DFT results

a shorted capacitor of wurtzite Al0.67Sc0.33N (0001) between Ti-ended TiN(111) electrodes (8 cation planes thick, ordered alloy with zigzag chains of the rarer cation, rock-salt TiN strained to fit the film, single domain, with Y in place of all the outermost cations at its top interface, polarized toward the top interface, at the interface that the polarization points away from) was studied in r²SCAN+rVV10 (remark: not checked against measurements; the electrode is strained by up to 5.6%; an interface reacted), where its areal density of N(film)–Ti(electrode) contacts equals 25.3 per nm², its minimum distance between N in the film and Ti in the electrode equals 2.24 Å, its average N–Ti contact length (N in the film, Ti in the electrode) equals 2.31 Å, its areal density of Al(film)–Ti(electrode) contacts equals 14.5 per nm², its minimum distance between Al in the film and Ti in the electrode equals 2.63 Å and its average Al–Ti contact length (Al in the film, Ti in the electrode) equals 2.86 Å.